formula; space group; case; functional; remark; result
a-SiO₂ (4.1 OH/nm²); -; "C atom (in C12H34N4Zr; bonded to 2 H, N and C; one of 4 alike) of reacted Zr(NEtMe)4 (turned into C12H34N4Zr (with H2 from the slab, on O)), coverage 0.69 × 10¹⁴ cm⁻²"; r2SCAN on r2SCAN+rVV10 geometries; "one small patch, and a learned potential made the glass; the surface is metastable, as it has a lower form; other products may be lower"; "ground-state partial charge on C from Bader analysis 0.41 e; Bader charge of C with the core hole (hole charge included) -0.75 e; core-hole-induced increase in the adsorbate's Bader electron count (overestimates CT) 0.07; initial-state C 1s CLS range over like atoms (max − min) 0.44 eV"
O(2×2)/Ru(0001) surface with hcp-site O at 1/4 ML coverage; -; "C atom (in C2H6N; bonded to 3 H and N; C-N 1.47 Å) of the adsorbed product of the step Ti(NMe2)4 → Ti(NMe2)3* + NMe2*, coverage 0.99 × 10¹⁴ cm⁻²"; r2SCAN on r2SCAN+rVV10 geometries; the product may have lower forms; "ground-state partial charge on C from Bader analysis 0.38 e; Bader charge of C with the core hole (hole charge included) -0.77 e; core-hole-induced increase in the adsorbate's Bader electron count (overestimates CT) 0.60"
clean W(110) surface; -; "C atom (in C4H9S; bonded to 2 H, C and S) of reacted BuSH (split into C4H9S (on W) and H (on W)), coverage 0.88 × 10¹⁴ cm⁻²"; r2SCAN on r2SCAN+rVV10 geometries; other products may be lower; "ground-state partial charge on C from Bader analysis -0.10 e; Bader charge of C with the core hole (hole charge included) -1.07 e; core-hole-induced increase in the adsorbate's Bader electron count (overestimates CT) 0.75"
fluorinated monoclinic HfO2(-111), with 18.3 F per nm²; -; "C atom (bonded to O and 2 C; one of 2 alike) of intact adsorbed acetylacetone (enol), coverage 0.76 per nm²"; r2SCAN on r2SCAN+rVV10 geometries; "the surface is metastable, as it has a lower form; a bond of the surface opens"; "ground-state partial charge on C from Bader analysis 0.71 e; Bader charge of C with the core hole (hole charge included) -0.35 e; core-hole-induced increase in the adsorbate's Bader electron count (overestimates CT) 0.15"
pristine TiN (100) facet; -; "C atom (bonded to H and 2 C; one of 4 alike) of intact adsorbed benzotriazole, coverage 0.86 × 10¹⁴ cm⁻²"; r2SCAN on r2SCAN+rVV10 geometries; -; "ground-state partial charge on C from Bader analysis 0.04 e; Bader charge of C with the core hole (hole charge included) -1.24 e; core-hole-induced increase in the adsorbate's Bader electron count (overestimates CT) 0.95; initial-state C 1s CLS range over like atoms (max − min) 0.21 eV"
gaseous butanethiol (BuSH); -; "C atom (bonded to 2 H and 2 C; the lower in binding energy of 2 such), isolated molecule"; r2SCAN on r2SCAN+rVV10 geometries; -; "ground-state partial charge on C from Bader analysis 0.08 e; Bader charge of C with the core hole (hole charge included) -1.05 e"
amorphous Si3N4 with 4.3 NH2 and 4.3 NH per nm²; -; "C atom (in C2F3O2; bonded to 3 F and C) of reacted CF3COOH (split into C2F3O2 (on Si) and H (on N)), coverage 0.86 per nm²"; r2SCAN on r2SCAN+rVV10 geometries; "one small patch, and a learned potential made the glass; the surface is metastable, as it has a lower form; other products may be lower; less sure, as electrons probably drifted into a level that the hole pulls down"; "Bader charge of C with the core hole (hole charge included) 0.94 e; core-hole-induced increase in the adsorbate's Bader electron count (overestimates CT) 0.11"
p(2×2) asymmetric-dimer reconstruction of clean Si(100); -; "C atom (bonded to 2 H, O and C; C-O 1.44 Å, C-C 1.51 Å; one of 3 alike) of intact adsorbed Si(OEt)4, coverage 0.85 × 10¹⁴ cm⁻²"; r2SCAN on r2SCAN+rVV10 geometries; at best metastable, as a reacted form is lower; "ground-state partial charge on C from Bader analysis 0.52 e; Bader charge of C with the core hole (hole charge included) -0.57 e; core-hole-induced increase in the adsorbate's Bader electron count (overestimates CT) 0.14; initial-state C 1s CLS range over like atoms (max − min) 0.10 eV"
clean Ir(111) surface; -; C atom (bonded to 2 C and N, and to Ir of the surface) of intact adsorbed aniline, coverage 0.98 × 10¹⁴ cm⁻²; r2SCAN on r2SCAN+rVV10 geometries; -; "ground-state partial charge on C from Bader analysis 0.19 e; Bader charge of C with the core hole (hole charge included) -0.80 e; core-hole-induced increase in the adsorbate's Bader electron count (overestimates CT) 0.91"
pristine AlN (101̄0) facet; -; "C atom (bonded to H and 2 C; one of 3 alike) of intact adsorbed RuCp2, coverage 1.08 × 10¹⁴ cm⁻²"; r2SCAN on r2SCAN+rVV10 geometries; partly dissociated, with a bond stretched by over 18%; "ground-state partial charge on C from Bader analysis -0.15 e; Bader charge of C with the core hole (hole charge included) -1.22 e; core-hole-induced increase in the adsorbate's Bader electron count (overestimates CT) 0.23; initial-state C 1s CLS range over like atoms (max − min) 0.09 eV"
clean Mo(110) surface; -; "C atom (in C2H5; bonded to 3 H and C, and to Mo of the surface) of reacted EtI (split into C2H5 (on Mo) and I (on Mo)), coverage 0.89 × 10¹⁴ cm⁻²"; r2SCAN on r2SCAN+rVV10 geometries; other products may be lower; "ground-state partial charge on C from Bader analysis -0.07 e; Bader charge of C with the core hole (hole charge included) -1.11 e; core-hole-induced increase in the adsorbate's Bader electron count (overestimates CT) 0.58"
pristine NiAl (110) facet; -; C atom (bonded to 3 F, and to Al of the surface) of intact adsorbed CF3, coverage 1.08 × 10¹⁴ cm⁻²; r2SCAN on r2SCAN+rVV10 geometries; at best metastable, as a reacted form is lower; "ground-state partial charge on C from Bader analysis 1.28 e; Bader charge of C with the core hole (hole charge included) 0.75 e; core-hole-induced increase in the adsorbate's Bader electron count (overestimates CT) 0.36"
RuAl; Pm-3m; C trapped at a vacancy of Al, C next to 4 Ru and 1 Al; r2SCAN; -; "q_Bader(C) -0.92 e; Bader atomic volume of carbon 9.5 Å^3"
clean CoSi₂(111) surface with Si–Co–Si trilayer termination; -; "C atom (in C2CoNO3; bonded to O and Co; one of 2 alike) of reacted Co(CO)3(NO) (split into C2CoNO3 (on Co and Si) and CO (on Co)), coverage 0.91 × 10¹⁴ cm⁻²"; r2SCAN on r2SCAN+rVV10 geometries; other products may be lower; "ground-state partial charge on C from Bader analysis 0.98 e; Bader charge of C with the core hole (hole charge included) 0.34 e; core-hole-induced increase in the adsorbate's Bader electron count (overestimates CT) 0.85"
4H-SiC; -; vacancy–As defect pair (Vac_{C}–As_{Si}), 4H phase, charge state -1, on the C site coordinated by 4 Si at 1.89 Å and the Si site coordinated by 4 C at 1.89 to 1.90 Å; r2SCAN; the vacancy's electrons may be shared out unevenly; "C Bader charge averaged over 2 atoms located 3.3 Å from the center of the defect -2.75 e; Bader charge on a single C atom at 3.8 Å from the defect centre -2.72 e; Bader charge on a single Si atom at 3.9 Å from the defect centre 2.74 e; C Bader charge averaged over 2 atoms located 3.9 Å from the center of the defect -2.75 e"
clean amorphous InGaZnO₄; -; C atom (bonded to 2 H and C, and to Ga of the surface) of intact adsorbed (3-dimethylaminopropyl)dimethylindium, coverage 0.86 × 10¹⁴ cm⁻²; r2SCAN on r2SCAN+rVV10 geometries; "one small patch, and a learned potential made the glass; partly dissociated, with a bond stretched by over 18%; at best metastable, as a reacted form is lower"; "ground-state partial charge on C from Bader analysis -0.31 e; Bader charge of C with the core hole (hole charge included) -1.16 e; core-hole-induced increase in the adsorbate's Bader electron count (overestimates CT) 0.33"
clean (010) face of orthorhombic NiSi (Pnma, shortest axis b); -; C atom (bonded to 2 F, and to 2 Si of the surface) of intact adsorbed CF2, coverage 0.89 × 10¹⁴ cm⁻²; r2SCAN on r2SCAN+rVV10 geometries; "the thin slab distorts; the surface is metastable, as it has a lower form; at best metastable, as a reacted form is lower; a bond of the surface opens"; "ground-state partial charge on C from Bader analysis 0.07 e; Bader charge of C with the core hole (hole charge included) -0.22 e; core-hole-induced increase in the adsorbate's Bader electron count (overestimates CT) 0.67"
p(2×2) asymmetric-dimer reconstruction of clean Ge(100); -; C atom (bonded to 3 H and C) of intact adsorbed EtSH, coverage 0.78 × 10¹⁴ cm⁻²; r2SCAN on r2SCAN+rVV10 geometries; -; "ground-state partial charge on C from Bader analysis 0.02 e; Bader charge of C with the core hole (hole charge included) -1.10 e; core-hole-induced increase in the adsorbate's Bader electron count (overestimates CT) 0.21"
pristine MgO (100) facet; -; C atom (bonded to H and 2 O, and to O of the surface) of intact adsorbed HCOOH, coverage 0.71 × 10¹⁴ cm⁻²; r2SCAN on r2SCAN+rVV10 geometries; at best metastable, as a reacted form is lower; "ground-state partial charge on C from Bader analysis 1.55 e; Bader charge of C with the core hole (hole charge included) 0.43 e; core-hole-induced increase in the adsorbate's Bader electron count (overestimates CT) 0.56"